Calculated properties

## ordered Sn0.5Si0.25Ge0.25Te2 (space group Pmmm, no. 47)
DFT-PBEsol results
formation energy: 0.19 eV/atom

## Cu2TiWO6 (space group R3, no. 146)
DFT-PBE results
formation energy: -1.79 eV/atom

## ordered Zr0.5Ti0.5Si (space group P-6m2, no. 187)
PET-OMAD-S (machine-learned potential) results
formation energy: -0.71 eV/atom

## lanthana (La2O3) (space group R-3c, no. 167)
MACE-MPA-0 (machine-learned potential) results
formation energy: -3.56 eV/atom
experimental value: La2O3 (A-type (hexagonal), P-3m1): formation enthalpy -1793 kJ/mol (298.15 K, combustion calorimetry)

## VCo3GeSi3 (space group R3, no. 146)
MACE-MPA-0 (machine-learned potential) results
formation energy: -0.42 eV/atom

## ordered Ta0.5Nb0.5N (space group P-6m2, no. 187)
PET-MAD-S 1.6 (machine-learned potential) results
formation energy: -1.31 eV/atom

## Li2IrReO6 (space group R3, no. 146)
SevenNet-0 (machine-learned potential) results
formation energy: -1.51 eV/atom

## InGaSe3 (space group R-3, no. 148)
BLYP results
formation energy: -0.44 eV/atom

## NaPb (space group R-3m, no. 166)
DFT-r2SCAN results
formation energy: -0.15 eV/atom
experimental value: NaPb (I41/acd): formation enthalpy -11 kcal/mol (298 K)

## BaSrTi2O6 (space group P4/mmm)
DFT-PBEsol results
formation energy: -3.39 eV/atom

## Al3P2As (space group Cm)
PET-MAD-S 1.6 (machine-learned potential) results
formation energy: -0.69 eV/atom

## BiAsSe2 (space group P3m1, no. 156)
PET-OMAD-S (machine-learned potential) results
remark: doubtful: it includes the strain energy of another functional's geometry
formation energy: -0.19 eV/atom

## TiMoTe2Se2 (space group P-6m2, no. 187)
PBE+D3(BJ) results
formation energy: -0.64 eV/atom

## ordered Ba0.5Ca0.5SnO3 (space group Fm-3m, no. 225)
DFT (LDA) results
formation energy: -2.52 eV/atom

## CaMn2PAs (space group I4mm, no. 107)
TPSS results
remark: doubtful: it includes the strain energy of another functional's geometry
formation energy: -0.66 eV/atom

## ordered Hf0.5Zr0.5O2 (space group I4_1/a, no. 88)
DFT-PBEsol results
formation energy: -3.57 eV/atom